DFT-PBEsol gives Pd2RhTe2Se in Pnma a crystallographic density D$_x$ of 9.19 g/cm^3, an E$_{compound}$ − E$_{competing}$ phases of 93 meV per atom and a density of states at the Fermi level of 0.64 per eV per atom.
DFT-r2SCAN gives BaAgAuGeS$_4$ in C2, monoclinic a crystallographic density D$_x$ of 5.40 g/cm^3 and an E$_{coh}$ of 3.89 eV atom⁻¹.
DFT-r2SCAN gives Li5TlO4 in Pmmn a crystallographic density D$_x$ of 4.58 g/cm^3, an E$_{compound}$ − E$_{competing}$ phases of 85 meV per atom and an E$_{coh}$ of 3.77 eV atom⁻¹.
DFT-r2SCAN gives B$_2$AsP in I-42d, tetragonal a crystallographic density D$_x$ of 4.19 g/cm^3, an E$_{compound}$ − E$_{competing}$ phases of 19 meV per atom and an E$_{coh}$ of 4.93 eV atom⁻¹.
DFT-r2SCAN gives BaAg$_2$GeS$_4$ in I222, orthorhombic a crystallographic density D$_x$ of 4.81 g/cm^3 and an E$_{coh}$ of 3.85 eV atom⁻¹. In the lab, BaAg2GeS4 (tetragonal, I-42m) shows a density of 4.93 g/cm³ (calculated from X-ray cell).
DFT-r2SCAN gives terbium(III) selenide (Tb$_2$Se$_3$) in Fddd, orthorhombic a crystallographic density D$_x$ of 6.28 g/cm^3 and an E$_{compound}$ − E$_{competing}$ phases of -77 meV per atom.
DFT-r2SCAN predicts that Na2Ti4O9 in C2/m has a crystallographic density D$_x$ of 3.63 g/cm^3, an E$_{compound}$ − E$_{competing}$ phases of 14 meV per atom and an E$_{coh}$ of 6.17 eV atom⁻¹.
r2SCAN+rVV10 predicts that BaPbS$_2$ in I4$_1$/amd, tetragonal has a crystallographic density D$_x$ of 5.77 g/cm^3, an E$_{compound}$ − E$_{competing}$ phases of 14 meV per atom and an E$_{coh}$ of 4.42 eV atom⁻¹.
DFT-PBEsol predicts that Ir6Pt2B8IBr2 in P-1 has a crystallographic density D$_x$ of 8.90 g/cm^3, an E$_{compound}$ − E$_{competing}$ phases of 98 meV per atom and a density of states at the Fermi level of 0.12 per eV per atom.
DFT-r2SCAN gives Ba$_2$IrAu$_2$ in Cmcm, orthorhombic a crystallographic density D$_x$ of 9.88 g/cm^3, an E$_{compound}$ − E$_{competing}$ phases of 228 meV per atom, an E$_{coh}$ of 4.05 eV atom⁻¹ and a density of states at the Fermi level of 0.40 per eV per atom.
DFT-r2SCAN gives AlTi$_{36}$N$_{40}$ in P4mm, tetragonal a crystallographic density D$_x$ of 4.99 g/cm^3, an E$_{compound}$ − E$_{competing}$ phases of 74 meV per atom, an E$_{coh}$ of 6.54 eV atom⁻¹ and a density of states at the Fermi level of 0.36 per eV per atom.
DFT-r2SCAN gives hexagonal ZnB6N6 in P-62m, #189 a crystallographic density D$_x$ of 2.40 g/cm^3, an E$_{compound}$ − E$_{competing}$ phases of 84 meV per atom and an E$_{coh}$ of 6.37 eV atom⁻¹.
DFT-r2SCAN gives Li2Ga2SiTe2S4 in I-42d a crystallographic density D$_x$ of 3.53 g/cm^3, an E$_{compound}$ − E$_{competing}$ phases of 26 meV per atom and an E$_{coh}$ of 3.60 eV atom⁻¹.
DFT-r2SCAN predicts that YHfN$_2$ in R-3m, rhombohedral has a crystallographic density D$_x$ of 9.49 g/cm^3, an E$_{compound}$ − E$_{competing}$ phases of 42 meV per atom, an E$_{coh}$ of 6.95 eV atom⁻¹ and a density of states at the Fermi level of 0.19 per eV per atom.
DFT-r2SCAN predicts that TaCoAl in Imma, orthorhombic has a crystallographic density D$_x$ of 10.63 g/cm^3, an E$_{compound}$ − E$_{competing}$ phases of 88 meV per atom, an E$_{coh}$ of 5.79 eV atom⁻¹ and a density of states at the Fermi level of 0.58 per eV per atom.
DFT-r2SCAN predicts that Ti$_3$SnO$_8$ in P-4m2, tetragonal has a crystallographic density D$_x$ of 4.50 g/cm^3, an E$_{compound}$ − E$_{competing}$ phases of 42 meV per atom and an E$_{coh}$ of 6.26 eV atom⁻¹.